We ran PBEsol on W4MoN5 (P-6m2) (-2% biaxial strain in the (0001) plane) and found that its unit-cell parameter a is 2.789 Å, its lattice constant c is 14.55 Å, its theoretical density is 15.27 g/cm^3, its nearest-neighbor distance averaged over all atoms is 2.159 Å, its shortest N–X distance (X in the first shell) is 2.136 Å and its first-shell N bond distance (max.) is 2.196 Å. We ran PBE on AlAs ((111) plane strained biaxially by +1%) and found that its unit-cell parameter a is 5.758 Å, its theoretical density is 3.546 g/cm^3, its nearest-neighbor distance averaged over all atoms is 2.483 Å, its shortest Al–X distance (X in the first shell) is 2.483 Å, its first-shell Al bond distance (max.) is 2.497 Å and its out-of-plane strain ε_⊥ for the (111) orientation is -0.480 %. In experiments on unstrained AlAs (F-43m), a = 5.662 Å. In experiments on unstrained AlAs (zincblende, F-43m), the density is 3.76 g/cm³ (calculated from lattice parameter). We ran PBE+U on MnAgNaF6 (P4_2nm) and found that its unit-cell parameter a is 5.096 Å and its lattice constant c is 10.16 Å. When AlScGaInO6 (R3) is calculated with PBEsol, the unit-cell parameter a is 5.169 Å, the lattice constant c is 13.75 Å, the theoretical density is 5.520 g/cm^3, the nearest-neighbor distance averaged over all atoms is 1.965 Å, the shortest Ga–X distance (X in the first shell) is 1.965 Å and the first-shell Ga bond distance (max.) is 2.114 Å. When NaY2FeO6 (R-3) (+3% uniaxial strain along [0001]) is calculated with r2SCAN, the unit-cell parameter a is 5.588 Å, the lattice constant c is 13.23 Å, the theoretical density is 4.909 g/cm^3, the nearest-neighbor distance averaged over all atoms is 1.968 Å, the shortest O–X distance (X in the first shell) is 1.856 Å and the first-shell O bond distance (max.) is 1.856 Å. When CrN (I4/mmm) ((001) plane strained biaxially by +1.2%) is calculated with LDA, the unit-cell parameter a is 2.878 Å, the lattice constant c is 3.995 Å, the theoretical density is 6.625 g/cm^3, the nearest-neighbor distance averaged over all atoms is 1.997 Å, the shortest N–X distance (X in the first shell) is 1.997 Å and the first-shell N bond distance (max.) is 2.035 Å. Measurements on unstrained CrN (fcc, Fm-3m) find a density of 6.14 g/cm³. When Si2CGe (P-4m2) ((001) plane strained biaxially by +2%) is calculated with PBE, the unit-cell parameter a is 3.526 Å, the lattice constant c is 5.067 Å, the theoretical density is 3.711 g/cm^3, the nearest-neighbor distance averaged over all atoms is 2.104 Å, the shortest Si–X distance (X in the first shell) is 2.026 Å and the first-shell Si bond distance (max.) is 2.026 Å. When ordered LiTa0.5Nb0.5O3 (R-3) (+3% uniaxial deformation along [11-20]) is calculated with PBE, the unit-cell parameter a is 5.239 Å, the lattice constant c is 13.72 Å, the theoretical density is 5.768 g/cm^3, the nearest-neighbor distance averaged over all atoms is 2.002 Å, the shortest Nb–X distance (X in the first shell) is 1.989 Å and the first-shell Nb bond distance (max.) is 2.014 Å. When CuSc2SiN4 (P-6m2) is calculated with PBEsol, the unit-cell parameter a is 3.351 Å, the lattice constant c is 9.401 Å, the theoretical density is 4.315 g/cm^3 and the nearest-neighbor distance averaged over all atoms is 1.941 Å. We ran PBEsol on Cs2LiBiCl6 (Fm-3m) (at 4 GPa) and found that its unit-cell parameter a is 10.06 Å, its theoretical density is 4.528 g/cm^3, its nearest-neighbor distance averaged over all atoms is 2.651 Å and its average nearest-neighbor distance at the 6-coordinate Li site is 2.394 Å. We ran PBEsol on ordered SrHf0.5Ti0.5O3 (P4/mmm) (P = 3 GPa) and found that its unit-cell parameter a is 5.610 Å, its lattice constant c is 3.997 Å, its theoretical density is 6.569 g/cm^3 and its nearest-neighbor distance averaged over all atoms is 2.126 Å. When FeCo2F9 (P1) is calculated with PBE+U, the unit-cell parameter a is 5.213 Å, the lattice parameter b is 5.376 Å and the lattice constant c is 12.95 Å.